Compound & Case & Method & Remark & Result \\
\hline
amorphous ternary oxide containing indium and zinc in a mole ratio of 1 to 5 & O atom (bonded to 4 Zn at 1.92 to 2.03 Å) (the lower in coupling of 2 such), quenched sample no. 3, free of defects & DFT (r2SCAN) & such values missed their lab check; a learned potential made the glass; the sign means little, as η is near 1 & ¹⁷O NMR quadrupolar coupling parameter C_Q -1.64 MHz; electric-field-gradient (EFG) asymmetry η 0.99 \\
amorphous mixed oxide of indium, gallium and zinc in the atomic proportions 1:4:1 & O atom (bonded to 3 Ga; 3.15 Å from the defect) at an O vacancy (charge +2; the missing O was bonded to 2 In and 1 Ga; nearest metals In at 2.3 Å, Ga at 2.7 Å, In at 2.8 Å, Ga at 3.1 Å and Ga at 3.3 Å) & LAK on r2SCAN geometries & such values missed their lab check; a learned potential made the glass & ¹⁷O NMR quadrupolar coupling parameter C_Q 5.78 MHz \\
amorphous ternary oxide containing gallium and zinc in a mole ratio of 1 to 1 & O atom (bonded to 2 Ga and 1 Zn; 2.86 Å from the defect) at interstitial H (charge -1; as H on metal; nearest metals Zn at 1.7 Å, Zn at 1.8 Å, Ga at 3.0 Å, Ga at 3.1 Å and Ga at 3.1 Å) & LAK on r2SCAN geometries & such values missed their lab check; a learned potential made the glass; usually not the lowest form at this charge & ¹⁷O NMR quadrupolar coupling parameter C_Q 5.19 MHz \\
amorphous In2O3 & O atom (bonded to 4 In; 3.19 Å from the defect) at an O vacancy holding one H (charge +1; as H on metal; the missing O was bonded to 4 In; nearest metals In at 2.3 Å, In at 2.4 Å, In at 2.5 Å, In at 2.5 Å and In at 3.0 Å) & DFT (r2SCAN) & such values missed their lab check; a learned potential made the glass & ¹⁷O NMR quadrupolar coupling parameter C_Q -1.40 MHz; electric-field-gradient (EFG) asymmetry η 0.74 \\
amorphous mixed oxide of indium, gallium and zinc in the atomic proportions 5:1:6 & O atom (bonded to 1 In and 3 Zn at 1.98 to 2.11 Å), quenched sample no. 6, free of defects & DFT (r2SCAN) & such values missed their lab check; a learned potential made the glass & ¹⁷O NMR quadrupolar coupling parameter C_Q -3.13 MHz; electric-field-gradient (EFG) asymmetry η 0.50 \\
amorphous mixed oxide of indium, gallium and zinc in the atomic proportions 2:3:1 & O atom (bonded to 1 In and 2 Ga; 3.42 Å from the defect) at an O vacancy holding one H (charge +1; as H on metal; the missing O was bonded to 1 In, 2 Ga and 1 Zn; nearest metals Ga at 1.8 Å, Zn at 2.2 Å, In at 2.4 Å, Ga at 3.1 Å and Zn at 3.5 Å) & HSE06 on r2SCAN geometries & such values missed their lab check; a learned potential made the glass; includes a lasting rearrangement of the glass & ¹⁷O NMR quadrupolar coupling parameter C_Q 5.54 MHz \\
amorphous In-Ga-Zn oxide (In:Ga:Zn = 1:3:6) & O atom (bonded to 2 Ga and 1 Zn; 3.77 Å from the defect) at an O vacancy (charge 0; the missing O was bonded to 1 Ga and 3 Zn; nearest metals Zn at 1.4 Å, Ga at 1.6 Å, Zn at 2.4 Å, Zn at 2.6 Å and Zn at 3.3 Å) & HSE06 on r2SCAN geometries & such values missed their lab check; a learned potential made the glass; includes a lasting rearrangement of the glass & ¹⁷O NMR quadrupolar coupling parameter C_Q 5.15 MHz \\
amorphous In-Ga-Zn oxide (In:Ga:Zn = 3:2:1) & O atom (bonded to 1 In, 1 Ga and 1 Zn; to 1 In, 1 Ga and 2 Zn without the defect; 3.69 Å from the defect) at an O vacancy holding two H (charge +2; as one H on metal and a hydroxyl; the missing O was bonded to 3 In and 1 Ga; nearest metals In at 2.1 Å, In at 2.2 Å, Ga at 2.4 Å, In at 2.4 Å and Ga at 3.7 Å) & DFT (r2SCAN) & such values missed their lab check; a learned potential made the glass & ¹⁷O NMR quadrupolar coupling parameter C_Q 4.48 MHz; electric-field-gradient (EFG) asymmetry η 0.71 \\